* monoclinic Cu₂HgGeSe₂S₂ (C2, No. 5): the study of doping limits (r²SCAN, against HSE06's band edges) n-type doping limit below the conduction-band bottom 0.10 eV, p-type doping limit above the valence-band top 0.03 eV
* rhombohedral Mg₄Se₃S (R3m, No. 160): r²SCAN+rVV10 flatness of the equilibrium shape 1, sphericity of the equilibrium shape 0.90
* orthorhombic Ag₂ZnIn₂S₅(130) slab (C222₁, No. 20): r2SCAN (remark: on (130), next to In and S) barrier to splitting gaseous H2 in r2SCAN 0.72 eV, barrier to splitting adsorbed H2 in r2SCAN 0.80 eV, transition-state energy for splitting H2 in r2SCAN 0.72 eV, energy of H2's fragments side by side in r2SCAN 0.07 eV
* D019 WIr₃ (P6₃/mmc, No. 194): PBEsol density 22.09 g/cm³, states at Fermi level 0.50 per eV per atom
* orthorhombic Ti₄SiC₂(130) slab (Cmcm, No. 63): r²SCAN+rVV10 surface energy 2.21 J/m²
* orthorhombic Na₂CuP (Cmcm, No. 63): an optimally tuned hybrid (PBE-based) tuned share of exact exchange at short range 25.4 %, spread of the Wannier function that it's tuned on 3.16 Å²
* hexagonal MoAl₂(11-21) slab (P6₂22, No. 180): r2SCAN surface energy 1.60 J/m²
* Mg2GeO4 (Fd-3m): HSE06 calculated band gap 5.28 eV [expt.: Mg2GeO4 (spinel, Fd-3m): optical gap 5.1 eV (film, spectroscopic ellipsometry)]
* orthorhombic calcium selenogallate (Cccm, No. 66): r2SCAN energy of the cheapest swap of two unlike atoms 3.25 eV
* cubic Ba₃Bi₄O₁₂(211) slab (Im-3m, No. 229): r2SCAN work function 4.66 eV
* tetragonal lithium metathioborate (I-42d, No. 122): r²SCAN+rVV10 volume 14.6 Å³ per atom
* rhombohedral Fe₄Co₈Ga₃Si (R-3m, No. 166): r2SCAN net magnetic moment 1.32 μB per atom
* PbMgCdO4 (P4122): HSE06 calculated least direct gap 2.17 eV
* tetragonal ThAl₁₂ (I4/mmm, No. 139): r2SCAN bulk modulus 93 GPa
* hexagonal YZnGe (P6₃/mmc, No. 194): revTPSS net magnetic moment 0.00 μB per atom
* cubic Gd₃TlO(111) slab (Pm-3m, No. 221): r²SCAN+rVV10 work function 3.63 eV